Ge-H bond cleavage in Ge(SiH₃)₂F-H (a cluster model of SiGe) by F⁻ in aqueous solution (3 further explicit waters, etchant at 1 mol/L, associative path) was studied in ωB97M-V/SMD//B3LYP-D4 (remark: this method missed its lab check; ωB97M-V's barriers for Ge and SiGe are far above those from measured etch rates), where its gas-phase electronic part of the Gibbs energy barrier at 25 °C equals 43.2 kJ/mol, its continuum solvation part of the Gibbs energy barrier at 25 °C equals 57.2 kJ/mol, its zero-point part of the Gibbs energy barrier at 25 °C equals -6.9 kJ/mol, its thermal enthalpy part of the Gibbs energy barrier at 25 °C equals -3.8 kJ/mol and its entropic (-TΔS) part of the Gibbs energy barrier at 25 °C equals 63.7 kJ/mol.
the aqueous cleavage of the Si-C bond of Si(OH)3-CH2NH2 (a cluster model of a low-k film, as made or after a plasma) by HF (3 further explicit waters, etchant at 1 mol/L, associative path) was studied in ωB97M-V/SMD//B3LYP-D4 (remark: this method missed its lab check), where its gas-phase electronic part of the Gibbs energy barrier at 25 °C equals 89.4 kJ/mol, its continuum solvation part of the Gibbs energy barrier at 25 °C equals 23.0 kJ/mol, its zero-point part of the Gibbs energy barrier at 25 °C equals -3.5 kJ/mol, its thermal enthalpy part of the Gibbs energy barrier at 25 °C equals -0.8 kJ/mol and its entropic (-TΔS) part of the Gibbs energy barrier at 25 °C equals 1.9 kJ/mol.
Within ωB97M-V/SMD//B3LYP-D4, acidic Si–C hydrolysis (cluster: Si(OSiH₃)₃-CH₃, model for: low-k SiCOH, etchant: aq. H₃O⁺) (3 further explicit waters, etchant at 1 mol/L, direct path with no adduct) (remark: this method missed its lab check; probably too high, as the hydronium must stay beside the bond) is found to have a gas-phase electronic part of the Gibbs energy barrier at 25 °C of 93.0 kJ/mol, a continuum solvation part of the Gibbs energy barrier at 25 °C of 48.8 kJ/mol, a zero-point part of the Gibbs energy barrier at 25 °C of 0.0 kJ/mol, a thermal enthalpy part of the Gibbs energy barrier at 25 °C of -1.2 kJ/mol and an entropic (-TΔS) part of the Gibbs energy barrier at 25 °C of 60.2 kJ/mol.
aqueous-phase hydrolysis of the Si–O linkage in Si(CH₃)(OH)₂-OSiH₃, a cluster mimicking a low-dielectric-constant organosilicate, with the assistance of H₃PO₄ (3 further explicit waters, etchant at 1 mol/L, associative path) was studied in ωB97M-V/SMD//B3LYP-D4 (remark: this method missed its lab check), where its gas-phase electronic part of the Gibbs energy barrier at 25 °C equals 42.5 kJ/mol, its continuum solvation part of the Gibbs energy barrier at 25 °C equals -1.6 kJ/mol, its zero-point part of the Gibbs energy barrier at 25 °C equals 0.4 kJ/mol, its thermal enthalpy part of the Gibbs energy barrier at 25 °C equals 0.4 kJ/mol and its entropic (-TΔS) part of the Gibbs energy barrier at 25 °C equals 52.5 kJ/mol.
Within ωB97M-V/SMD//B3LYP-D4, aqueous-phase scission of the silicon–tin bond in Si(OH)₃-SnH₃ (a molecular model for SiGeSn) by HF (3 further explicit waters, etchant at 1 mol/L, associative path) (remark: this method missed its lab check) is found to have a gas-phase electronic part of the Gibbs energy barrier at 25 °C of -2.9 kJ/mol, a continuum solvation part of the Gibbs energy barrier at 25 °C of -4.2 kJ/mol, a zero-point part of the Gibbs energy barrier at 25 °C of 8.8 kJ/mol, a thermal enthalpy part of the Gibbs energy barrier at 25 °C of -0.9 kJ/mol and an entropic (-TΔS) part of the Gibbs energy barrier at 25 °C of 52.2 kJ/mol.
Within ωB97M-V/SMD//B3LYP-D4, the aqueous cleavage of the Ge-Ge bond of GeH(OH)2-GeH3 (a cluster model of germanium) by HF2⁻ (3 further explicit waters, etchant at 1 mol/L, associative path) (remark: this method missed its lab check; ωB97M-V's barriers for Ge and SiGe are far above those from measured etch rates) is found to have a gas-phase electronic part of the Gibbs energy barrier at 25 °C of -54.5 kJ/mol, a continuum solvation part of the Gibbs energy barrier at 25 °C of 112.8 kJ/mol, a zero-point part of the Gibbs energy barrier at 25 °C of 6.8 kJ/mol, a thermal enthalpy part of the Gibbs energy barrier at 25 °C of -2.3 kJ/mol and an entropic (-TΔS) part of the Gibbs energy barrier at 25 °C of 57.8 kJ/mol.
Si–Ge bond cleavage in SiH(GeH₃)₂-GeH₃ (a cluster model of SiGe) by HF₂⁻ in aqueous solution (3 further explicit waters, etchant at 1 mol/L, associative path) was studied in ωB97M-V/SMD//B3LYP-D4 (remark: this method missed its lab check; rough, as its top isn't a saddle; ωB97M-V's barriers for Ge and SiGe are far above those from measured etch rates), where its gas-phase electronic part of the Gibbs energy barrier at 25 °C equals -14.8 kJ/mol, its continuum solvation part of the Gibbs energy barrier at 25 °C equals 52.5 kJ/mol, its zero-point part of the Gibbs energy barrier at 25 °C equals -0.2 kJ/mol, its thermal enthalpy part of the Gibbs energy barrier at 25 °C equals 2.8 kJ/mol and its entropic (-TΔS) part of the Gibbs energy barrier at 25 °C equals 48.4 kJ/mol.
the HF₂⁻-induced splitting of the Ga–O bond in a water-solvated gallium silicate cluster (Ga(OH)₂(H₂O)-OSi(OH)₃) (3 further explicit waters, etchant at 1 mol/L, a path on which the metal first binds the new group) was studied in ωB97M-V/SMD//B3LYP-D4 (remark: this method missed its lab check; the metal has fewer neighbors than in many solids, so may react far more easily than its film; the metal may hold too few waters; ωB97M-V's barriers on metals are below measured ones; forms with a further bridge, which can be much lower, were left out), where its gas-phase electronic part of the Gibbs energy barrier at 25 °C equals 43.5 kJ/mol, its continuum solvation part of the Gibbs energy barrier at 25 °C equals 4.6 kJ/mol, its zero-point part of the Gibbs energy barrier at 25 °C equals -12.5 kJ/mol, its thermal enthalpy part of the Gibbs energy barrier at 25 °C equals -2.0 kJ/mol and its entropic (-TΔS) part of the Gibbs energy barrier at 25 °C equals 2.8 kJ/mol.
Within ωB97M-V/SMD//B3LYP-D4, aqueous-phase hydrolysis of the Si–O linkage in Si(CH₃)₃-OSiH₃, a cluster mimicking a low-dielectric-constant organosilicate, with the assistance of H₂SO₄ (3 further explicit waters, etchant at 1 mol/L, its parts already together, associative path) (remark: this method missed its lab check) is found to have a gas-phase electronic part of the Gibbs energy barrier at 25 °C of 6.3 kJ/mol, a continuum solvation part of the Gibbs energy barrier at 25 °C of 25.4 kJ/mol, a zero-point part of the Gibbs energy barrier at 25 °C of 4.4 kJ/mol, a thermal enthalpy part of the Gibbs energy barrier at 25 °C of 2.1 kJ/mol and an entropic (-TΔS) part of the Gibbs energy barrier at 25 °C of 49.1 kJ/mol.
Within ωB97M-V/SMD//B3LYP-D4, Si-H bond cleavage in SiH₂(SiH₃)-H (Si cluster model) by aqueous F⁻ (3 further explicit waters, etchant at 1 mol/L, associative path) (remark: this method missed its lab check) is found to have a gas-phase electronic part of the Gibbs energy barrier at 25 °C of 7.6 kJ/mol, a continuum solvation part of the Gibbs energy barrier at 25 °C of 56.8 kJ/mol, a zero-point part of the Gibbs energy barrier at 25 °C of 0.5 kJ/mol, a thermal enthalpy part of the Gibbs energy barrier at 25 °C of -1.6 kJ/mol and an entropic (-TΔS) part of the Gibbs energy barrier at 25 °C of 50.8 kJ/mol.
the combined attack of HF and H₃O⁺ on a SiF₃-OSiF₃ cluster representing SiO₂ with Si–O bond rupture in aqueous medium (3 further explicit waters, etchant at 1 mol/L, its parts already together, associative path) was studied in ωB97M-V/SMD//B3LYP-D4 (remark: this method missed its lab check; rough, as its top isn't a saddle), where its gas-phase electronic part of the Gibbs energy barrier at 25 °C equals -17.6 kJ/mol, its continuum solvation part of the Gibbs energy barrier at 25 °C equals -16.9 kJ/mol, its zero-point part of the Gibbs energy barrier at 25 °C equals 11.5 kJ/mol, its thermal enthalpy part of the Gibbs energy barrier at 25 °C equals 3.1 kJ/mol and its entropic (-TΔS) part of the Gibbs energy barrier at 25 °C equals 51.8 kJ/mol.
the aqueous cleavage of the Hf-O bond of Hf(OH)3-OHf(OH)3 (a cluster model of HfO2) by HF2⁻ (2 further explicit waters, etchant at 1 mol/L, a path on which the metal first binds the new group) was studied in ωB97M-V/SMD//B3LYP-D4 (remark: this method missed its lab check; the metal has fewer neighbors than in many solids, so may react far more easily than its film; the metal may hold too few waters; ωB97M-V's barriers on metals are below measured ones; forms with a further bridge, which can be much lower, were left out), where its gas-phase electronic part of the Gibbs energy barrier at 25 °C equals 57.8 kJ/mol, its continuum solvation part of the Gibbs energy barrier at 25 °C equals 1.6 kJ/mol, its zero-point part of the Gibbs energy barrier at 25 °C equals 2.2 kJ/mol, its thermal enthalpy part of the Gibbs energy barrier at 25 °C equals -2.1 kJ/mol and its entropic (-TΔS) part of the Gibbs energy barrier at 25 °C equals 3.7 kJ/mol.
Si–H bond cleavage in SiF₃-H by OH⁻ in aqueous solution (3 further explicit waters, etchant at 1 mol/L, associative path) was studied in ωB97M-V/SMD//B3LYP-D4 (remark: this method missed its lab check), where its gas-phase electronic part of the Gibbs energy barrier at 25 °C equals 175.8 kJ/mol, its continuum solvation part of the Gibbs energy barrier at 25 °C equals -78.5 kJ/mol, its zero-point part of the Gibbs energy barrier at 25 °C equals -8.5 kJ/mol, its thermal enthalpy part of the Gibbs energy barrier at 25 °C equals -6.5 kJ/mol and its entropic (-TΔS) part of the Gibbs energy barrier at 25 °C equals 15.6 kJ/mol.
solution-phase Si–Cl scission by H₃PO₄ (halogen-etched silicon model cluster Si(SiH₃)₃–Cl, water as solvent) (3 further explicit waters, etchant at 1 mol/L, associative path) was studied in ωB97M-V/SMD//B3LYP-D4 (remark: this method missed its lab check; rough, as its top isn't a saddle), where its gas-phase electronic part of the Gibbs energy barrier at 25 °C equals 164.7 kJ/mol, its continuum solvation part of the Gibbs energy barrier at 25 °C equals -154.2 kJ/mol, its zero-point part of the Gibbs energy barrier at 25 °C equals 3.7 kJ/mol, its thermal enthalpy part of the Gibbs energy barrier at 25 °C equals -1.6 kJ/mol and its entropic (-TΔS) part of the Gibbs energy barrier at 25 °C equals 57.2 kJ/mol.
the aqueous cleavage of the Si-O bond of Si(OH)2F-OSiH3 (a cluster model of SiO2) by NH2OH (by its O) (3 further explicit waters, etchant at 1 mol/L, associative path) was studied in ωB97M-V/SMD//B3LYP-D4 (remark: this method missed its lab check), where its gas-phase electronic part of the Gibbs energy barrier at 25 °C equals 2.3 kJ/mol, its continuum solvation part of the Gibbs energy barrier at 25 °C equals 4.6 kJ/mol, its zero-point part of the Gibbs energy barrier at 25 °C equals 8.4 kJ/mol, its thermal enthalpy part of the Gibbs energy barrier at 25 °C equals -2.9 kJ/mol and its entropic (-TΔS) part of the Gibbs energy barrier at 25 °C equals 60.5 kJ/mol.
the aqueous cleavage of the Si-Si bond of Si(GeH3)(SiH3)(OH)-SiH3 (a cluster model of SiGe) by F⁻ (3 further explicit waters, etchant at 1 mol/L, associative path) was studied in ωB97M-V/SMD//B3LYP-D4 (remark: this method missed its lab check), where its gas-phase electronic part of the Gibbs energy barrier at 25 °C equals -112.5 kJ/mol, its continuum solvation part of the Gibbs energy barrier at 25 °C equals 103.6 kJ/mol, its zero-point part of the Gibbs energy barrier at 25 °C equals 10.8 kJ/mol, its thermal enthalpy part of the Gibbs energy barrier at 25 °C equals -4.7 kJ/mol and its entropic (-TΔS) part of the Gibbs energy barrier at 25 °C equals 67.5 kJ/mol.
the aqueous cleavage of the Ge-Ge bond of GeH2(GeH3)-GeH3 (a cluster model of germanium) by water (helped by F⁻) (3 further explicit waters, etchant at 1 mol/L, direct path with no adduct) was studied in ωB97M-V/SMD//B3LYP-D4 (remark: this method missed its lab check; ωB97M-V's barriers for Ge and SiGe are far above those from measured etch rates), where its gas-phase electronic part of the Gibbs energy barrier at 25 °C equals 74.7 kJ/mol, its continuum solvation part of the Gibbs energy barrier at 25 °C equals 34.7 kJ/mol, its zero-point part of the Gibbs energy barrier at 25 °C equals -11.0 kJ/mol, its thermal enthalpy part of the Gibbs energy barrier at 25 °C equals 0.2 kJ/mol and its entropic (-TΔS) part of the Gibbs energy barrier at 25 °C equals 52.4 kJ/mol.
the aqueous cleavage of the Si-O bond of Si(OH)3-OSO2OH (a cluster model of SiO2 in sulfuric acid) by water (3 further explicit waters, in pure water, associative path) was studied in ωB97M-V/SMD//B3LYP-D4 (remark: this method missed its lab check), where its gas-phase electronic part of the Gibbs energy barrier at 25 °C equals 83.7 kJ/mol, its continuum solvation part of the Gibbs energy barrier at 25 °C equals -42.1 kJ/mol, its zero-point part of the Gibbs energy barrier at 25 °C equals -6.6 kJ/mol, its thermal enthalpy part of the Gibbs energy barrier at 25 °C equals -3.2 kJ/mol and its entropic (-TΔS) part of the Gibbs energy barrier at 25 °C equals 5.7 kJ/mol.
Within ωB97M-V/SMD//B3LYP-D4, Ge–Ge oxidation by H₂O₂(aq) in the GeH(GeH₃)F-GeH₃ cluster model of Ge (3 further explicit waters, etchant at 1 mol/L, multistep oxidation) (remark: this method missed its lab check; ωB97M-V's barriers for Ge and SiGe are far above those from measured etch rates) is found to have a gas-phase electronic part of the Gibbs energy barrier at 25 °C of 54.8 kJ/mol, a continuum solvation part of the Gibbs energy barrier at 25 °C of 24.3 kJ/mol, a zero-point part of the Gibbs energy barrier at 25 °C of 0.7 kJ/mol, a thermal enthalpy part of the Gibbs energy barrier at 25 °C of 0.7 kJ/mol and an entropic (-TΔS) part of the Gibbs energy barrier at 25 °C of 52.1 kJ/mol.
the aqueous cleavage of the Si-H bond of SiH(SiH3)2-H (a cluster model of silicon) by OH⁻ (4 further explicit waters, etchant at 1 mol/L, associative path) was studied in ωB97M-V/SMD//B3LYP-D4 (remark: this method missed its lab check), where its gas-phase electronic part of the Gibbs energy barrier at 25 °C equals -33.5 kJ/mol, its continuum solvation part of the Gibbs energy barrier at 25 °C equals 44.1 kJ/mol, its zero-point part of the Gibbs energy barrier at 25 °C equals 5.7 kJ/mol, its thermal enthalpy part of the Gibbs energy barrier at 25 °C equals -1.9 kJ/mol and its entropic (-TΔS) part of the Gibbs energy barrier at 25 °C equals 54.9 kJ/mol.
Within ωB97M-V/SMD//B3LYP-D4, the aqueous cleavage of the Si-N bond of SiF3-NHSi(OH)3 (a cluster model of silicon nitride) by OH⁻ (3 further explicit waters, etchant at 1 mol/L, associative path) (remark: this method missed its lab check; ωB97M-V's Si-N barriers are far below those from measured etch rates) is found to have a gas-phase electronic part of the Gibbs energy barrier at 25 °C of 56.0 kJ/mol, a continuum solvation part of the Gibbs energy barrier at 25 °C of 6.7 kJ/mol, a zero-point part of the Gibbs energy barrier at 25 °C of -6.0 kJ/mol, a thermal enthalpy part of the Gibbs energy barrier at 25 °C of -6.7 kJ/mol and an entropic (-TΔS) part of the Gibbs energy barrier at 25 °C of 15.8 kJ/mol.
Within ωB97M-V/SMD//B3LYP-D4, the splitting of the Si–O linkage of Si(NH₂)₃-OSiH₃ (a molecular model of silicon oxynitride) by the HF₂⁻ anion in aqueous media (3 further explicit waters, etchant at 1 mol/L, associative path) (remark: this method missed its lab check; probably overstates the barrier, as another protonated group would leave first) is found to have a gas-phase electronic part of the Gibbs energy barrier at 25 °C of 29.6 kJ/mol, a continuum solvation part of the Gibbs energy barrier at 25 °C of 52.2 kJ/mol, a zero-point part of the Gibbs energy barrier at 25 °C of -5.9 kJ/mol, a thermal enthalpy part of the Gibbs energy barrier at 25 °C of -4.8 kJ/mol and an entropic (-TΔS) part of the Gibbs energy barrier at 25 °C of 11.8 kJ/mol.
Within ωB97M-V/SMD//B3LYP-D4, OH⁻-induced Si–Si bond breaking in water at SiF-Si underneath the dimer of the H-passivated Si9 cage mimicking Si(100) (3 further explicit waters, etchant at 1 mol/L, associative path) (remark: this method missed its lab check) is found to have a gas-phase electronic part of the Gibbs energy barrier at 25 °C of -71.6 kJ/mol, a continuum solvation part of the Gibbs energy barrier at 25 °C of 52.9 kJ/mol, a zero-point part of the Gibbs energy barrier at 25 °C of 0.5 kJ/mol, a thermal enthalpy part of the Gibbs energy barrier at 25 °C of -0.9 kJ/mol and an entropic (-TΔS) part of the Gibbs energy barrier at 25 °C of 57.3 kJ/mol.
the Sc-O hydrolysis step in acidic wet etching of Sc₂O₃ (modeled by the Sc(OH)₂(H₂O)-OSc(OH)₂(H₂O) cluster) with aqueous H₃O⁺ (3 further explicit waters, etchant at 1 mol/L, hydrolysis) was studied in ωB97M-V/SMD//B3LYP-D4 (remark: this method missed its lab check; the metal has fewer neighbors than in many solids, so may react far more easily than its film; the metal may hold too few waters; ωB97M-V's barriers on metals are below measured ones; forms with a further bridge, which can be much lower, were left out), where its gas-phase electronic part of the Gibbs energy barrier at 25 °C equals 45.6 kJ/mol, its continuum solvation part of the Gibbs energy barrier at 25 °C equals -0.2 kJ/mol, its zero-point part of the Gibbs energy barrier at 25 °C equals 7.3 kJ/mol, its thermal enthalpy part of the Gibbs energy barrier at 25 °C equals -9.3 kJ/mol and its entropic (-TΔS) part of the Gibbs energy barrier at 25 °C equals 21.3 kJ/mol.